First-principles data

Compound	Symmetry	experiment	Method	Calculated band gap [eV]
Fe$_{3}$Ni$_{2}$Pd$_{3}$	No. 47	-	HSE06	0.00
CsRu(SO4)2	R-3	-	HSE06	2.66
YAlS$_{3}$	No. 148	-	r²SCAN	2.43
FrBe$_{4}$As$_{3}$	No. 123	-	HSE06	1.15
NiTi$_{3}$Sn$_{2}$(PO$_{4}$)$_{6}$	No. 146	-	r²SCAN+U	3.06
K$_{3}$Pu$_{3}$VS$_{8}$	No. 166	-	HSE06	0.00
Sc4MgNi	F-43m	-	r²SCAN	0.00
Hg$_{7}$InS$_{6}$Cl$_{5}$	No. 2	Hg7InS6Cl5 (triclinic): band gap 2.54 eV	HSE06	2.50